Relaxed structures from a DFT study of Mg on B's site next to N on B's site in BN (P63/mmc); at the measured lattice

They can include metastable forms, forms that only their symmetry keeps from distorting, and reference structures, such as a clean host or a free molecule. Many lattices were held, and may come from another functional. Learned potentials proposed many of the starting structures, and made any amorphous part.

A supercell with the defect (82 B, 1 Mg and 85 N atoms, net moment 1 μB), relaxed in HSE06:
168
Lattice="-8.764 6.5056 -6.661 -8.764 6.5056 6.661 8.764 6.5056 -6.661" pbc="T T T"
N -0.015 11.549 -11.725
B -1.271 12.357 -11.743
N -1.229 13.804 -11.579
B -6.257 9.4 -8.328
B -3.755 9.4 -8.348
B -1.256 9.4 -8.34
B 1.249 9.401 -8.326
B 3.754 9.402 -8.323
N -5.008 10.121 -8.331
N -2.504 10.121 -8.334
N -0.001 10.121 -8.337
N 2.503 10.122 -8.32
B -5.005 11.566 -8.337
B -2.505 11.565 -8.349
B -0.004 11.567 -8.339
N -6.26 12.29 -8.324
N -3.756 12.289 -8.336
N -1.253 12.289 -8.339
B -6.256 13.734 -8.332
B -3.755 13.733 -8.331
B -1.254 13.733 -8.331
N -5.008 14.458 -8.321
N -2.504 14.458 -8.318
B -5.006 15.903 -8.323
N -6.26 16.627 -8.337
N 6.258 5.275 -5.292
N -9.884 15.739 -5.164
B 5.02 5.866 -5.059
N -6.256 5.074 -4.985
N -3.753 5.08 -4.996
N -1.253 5.086 -4.998
N 1.248 5.093 -4.979
N 3.754 5.102 -5.014
B -7.529 5.777 -5.008
B -5.007 5.8 -4.998
B -2.502 5.805 -5.005
B 0.002 5.811 -4.995
B 2.513 5.816 -4.987
N -7.509 7.235 -4.988
N -5.004 7.245 -5.008
N -2.502 7.251 -5.012
N 0 7.258 -5.005
N 2.504 7.273 -4.979
B -6.261 7.959 -4.999
B -3.754 7.969 -5.016
B -1.249 7.975 -5.015
B 1.255 7.983 -4.996
N -8.745 9.432 -4.954
N -6.253 9.412 -4.996
N -3.751 9.416 -5.012
N -1.249 9.422 -5.014
N 1.254 9.43 -4.999
N 3.761 9.459 -4.958
B -7.498 10.141 -4.976
B -5.003 10.134 -5.01
B -2.5 10.141 -5.025
B 0.004 10.148 -5.012
B 2.504 10.159 -4.983
N -9.996 11.585 -4.958
N -7.496 11.59 -4.969
N -5 11.581 -5.005
N -2.5 11.586 -5.017
N 0.002 11.592 -5.01
B -6.244 12.303 -4.982
B -3.749 12.306 -5.012
B -1.248 12.312 -5.015
N -6.254 13.745 -4.966
N -3.752 13.751 -5.002
N -1.251 13.756 -5.007
B -4.998 14.475 -4.98
B -2.5 14.478 -5.005
N -4.989 15.918 -4.971
B -8.73 16.585 -5.02
B -6.23 16.644 -4.951
N 4.995 7.314 -4.914
B -8.75 7.986 -4.946
B 3.754 8.012 -4.942
B 6.266 7.999 -4.923
B -10.002 10.141 -4.95
B -8.753 12.283 -4.948
N -8.753 13.729 -4.924
N -9.942 14.451 -4.922
B -7.488 14.48 -4.932
N -7.464 15.909 -4.912
B -3.779 9.388 -1.763
B -1.231 9.389 -1.753
B -2.504 11.596 -1.755
N -3.758 12.294 -1.758
N -1.251 12.294 -1.763
B -2.505 2.897 -1.668
B 0.002 2.896 -1.665
N -3.757 3.618 -1.661
N -1.252 3.618 -1.661
N 1.252 3.617 -1.656
B -6.264 5.062 -1.665
B -3.759 5.062 -1.671
B -1.251 5.062 -1.672
B 1.256 5.061 -1.665
N -7.513 5.784 -1.669
N -5.01 5.785 -1.674
N -2.505 5.786 -1.682
N 0 5.785 -1.67
B -7.516 7.229 -1.671
B -5.016 7.226 -1.699
B -2.505 7.225 -1.721
B 0.007 7.226 -1.7
N -8.765 7.952 -1.661
N -6.262 7.953 -1.687
N -3.758 7.952 -1.737
N -1.252 7.953 -1.729
N 1.252 7.953 -1.684
B -11.269 9.396 -1.652
B -8.766 9.396 -1.658
B -6.268 9.396 -1.698
B 1.259 9.397 -1.706
N -12.52 10.121 -1.651
N -7.513 10.121 -1.672
N -5.01 10.122 -1.742
N -2.506 10.122 -1.664
N 0.001 10.122 -1.746
B -15.023 11.568 -1.678
B -12.521 11.566 -1.655
B -10.018 11.566 -1.651
B -7.514 11.567 -1.67
B -5.013 11.573 -1.729
B 0.004 11.573 -1.737
N -13.773 12.289 -1.66
N -11.268 12.289 -1.656
N -8.764 12.289 -1.659
N -6.26 12.291 -1.692
B -13.771 13.737 -1.667
B -11.269 13.737 -1.664
B -8.766 13.736 -1.66
B -6.261 13.738 -1.674
B -3.757 13.745 -1.708
B -1.251 13.745 -1.712
N -15.024 14.459 -1.664
N -12.52 14.458 -1.668
N -10.016 14.458 -1.67
N -7.513 14.459 -1.665
N -5.009 14.461 -1.679
N -2.505 14.462 -1.695
N -10.017 10.12 -1.649
Mg -2.569 10.097 0.534
N -2.494 2.941 1.721
B -3.742 3.667 1.706
N -6.259 5.092 1.681
N -3.729 5.118 1.694
B -7.51 5.813 1.672
B -5.004 5.81 1.71
B -2.462 5.819 1.692
N -7.513 7.254 1.69
N -2.42 7.274 1.676
B -8.763 7.977 1.673
B -6.256 7.98 1.733
B -3.768 8.011 1.743
N -11.266 9.417 1.661
N -8.778 9.422 1.678
N -6.301 9.423 1.745
N -3.864 9.373 1.717
B -12.509 10.141 1.67
B -10.019 10.145 1.665
B -7.53 10.149 1.702
B -5.034 10.137 1.72
N -5.002 7.232 1.752
N -7.512 5.785 4.963
B -7.511 7.233 4.98
N -8.764 7.955 4.979
